DFT results

When a neutral native lead interstitial in lead tin selenide Pb₂SnSe₃ [P3̄m1, No. 164] (24-atom cell) is calculated with PBE, the calculated electronic gap between occupied and empty levels is 0.000 eV.